Computed values

According to DFT-r2SCAN, Ti5Sn3H8 (P4/mmm, tetragonal) has a volume per atom of 11.3 A^3/atom.
At the r2SCAN+rVV10 level, KPdGe (P4/nmm, tetragonal) shows a volume per atom of 24.8 A^3/atom.
According to DFT-r2SCAN, KBa2VO5 (I4/mcm, tetragonal) has a volume per atom of 17.6 A^3/atom.
According to DFT-r2SCAN, SrPdO2 (P4/mmm) has a shear modulus G of 63 GPa and a Young's modulus of elasticity of 162 GPa.
At the DFT code (PBEsol) level, GaN: GaN with 1 F, 1 O and 2 H added, and 1 Ga and 1 N removed, in charge state −1, structure 3847f9 shows an energy relative to the starting structure of -5.69 eV.
At the DFT-r2SCAN level, BePdF4 (C2/c, monoclinic) shows a net magnetization of 0.00 μB/atom.
According to DFT-r2SCAN, a (1 2 1)-oriented La3Cu4Ge4 surface (Immm, orthorhombic) (remark: on (121), nearest to Ge and La) has a dissociative adsorption barrier of gas-phase NH3 (r2SCAN) of 0.17 eV, a NH3 dissociation barrier relative to the adsorbed molecule at the r2SCAN level of 1.06 eV, a r²SCAN transition state energy for dissociative chemisorption of NH3 of 0.17 eV and a final-state energy for NH3 dissociation onto adjacent sites (r2SCAN) of -0.87 eV.
At the HSE (32% exact exchange) with Kumagai-Oba charge correction level, O in Al12Ga36N48 at +1.5% strain shows a depth of E(+/−) of -0.269 eV and an optical ionization energy of 1.34 eV.
According to r2SCAN+rVV10, Cs2ThB6O12 (R-3, rhombohedral) has a net magnetization of 0.00 μB/atom.
At the DFT-r2SCAN level, CsRb3Zn2O3(O2) (Cm) shows a volume per atom of 19.9 A^3/atom.
According to DFT-r2SCAN, CsAc2Te3 (P-3m1) has a volume per atom of 43.3 A^3/atom.
At the r2SCAN+rVV10 level, CsMgPt5Bi2 (P4/mmm, tetragonal) shows a net magnetization of 0.00 μB/atom.
At the DFT-PBE level, TaC on a 2.1 nm/0.5 nm HfO2/SiO2 gate dielectric (3 O-plane N, 3 contact-plane Ru) shows a separation work of 5.46 J m⁻².
At the r2SCAN+rVV10 level, Sr3Cu2P2Se (R-3m, rhombohedral) shows a calculated band gap E_g of 0.27 eV.
According to BEEF-vdW, Ti2WB6 (R-3m) (compare: mixture) has a DFT formation energy E_form (BEEF-vdW) of -0.801 eV/atom, a σ(ΔE_f) over the BEEF-vdW ensemble of 0.104 eV/atom, a spread in the energy relative to the mixture of competing phases of 32 meV/atom and an ensemble probability of stability against decomposition into its competing phases of 22 %.
At the DFT-r2SCAN level, a (0 0 1)-oriented AuZr6N4 surface (I4/mmm, tetragonal) shows a specific surface energy of 1.32 J m⁻².
According to DFT-r2SCAN, Li2ZrF6 (P-31m, trigonal) has a crystal density of 3.69 g/cm^3, a formation energy ΔE_cp relative to the most competing phases of -10 meV/atom and an atomization energy per atom of 5.24 eV/atom.
At the VASP (RPBE) level, −1% strained Pt/Pd(111) shows a minimum exchange energy with the second layer of 0.02 eV, an energy of adsorbed OH above the scaling-relation value of 0.31 eV, an oxygen reduction overpotential of 0.550 V and an overpotential for H₂ evolution of 0.21 V.
At the r2SCAN+rVV10 level, SrGeTeO6 (P312) shows a net magnetization of 0.00 μB/atom.
According to DFT-r2SCAN, calcite LuBO3 (R-3c) has a net magnetization of 0.00 μB/atom.
According to DFT-r2SCAN, a (1 0 2)-oriented Rh2O3 surface (Pbcn, orthorhombic) has a specific surface energy of 1.88 J m⁻².
According to r2SCAN+rVV10, KH4F5 (Cmcm, orthorhombic) has a crystal density of 1.86 g/cm^3 and an atomization energy per atom of 3.47 eV/atom. In experiments on KH4F5 (scheelite type, I41/a), the density is 1.7 g/cm³ (single crystal, X-ray density, single-crystal X-ray diffraction).
At the DFT-r2SCAN level, Pd9B (Cm, monoclinic) shows a volume per atom of 14.3 A^3/atom.
At the DFT-PBE level, a (0001)-oriented PaO2F surface (P-3m1, trigonal) shows an ionization potential (IP) of 8.39 eV.
At the r2SCAN+rVV10 level, Cs2IBr (Fm-3m) shows a crystal density of 4.57 g/cm^3, a formation energy ΔE_cp relative to the most competing phases of 18 meV/atom and an atomization energy per atom of 3.04 eV/atom.
According to DFT-r2SCAN, YMgGeI (P3m1) has a formation energy of -0.79 eV/atom.
At the DFT-r2SCAN level, the point defect H_i in Lu3Y2Pt2Sn (I-42m, tetragonal) shows a binding energy of an extra hydrogen atom to the host lattice of 1.22 eV, an effective volume of one added hydrogen atom of 0.1 Å³ and a change in the cell's net magnetic moment due to a single hydrogen interstitial of -0.69 μB.
At the DFT-r2SCAN level, the (01-11) surface of MgNi2GaGe (P3m1) (no spin) shows a specific surface energy of 1.31 J m⁻².
At the DFT-PBE level, the (11-20) surface of HgIn (R-3m) shows a WF of 3.94 eV.
According to VASP (PBE-D3), Cd(fluoropyrazine)(pyrazine)TaOF5 has a pore-limiting diameter of 3.73 Å, a magnitude of the CO2 adsorption energy of 44.4 kJ mol⁻¹ and a magnitude of the C2H2 adsorption energy of 49.4 kJ mol⁻¹.
According to r2SCAN+rVV10, CsInZr2O6 (P-31m) has a net magnetization of 0.00 μB/atom.
At the DFT-r2SCAN level, Cs2KAlO3 (C2/m, monoclinic) shows a volume per atom of 20.9 A^3/atom.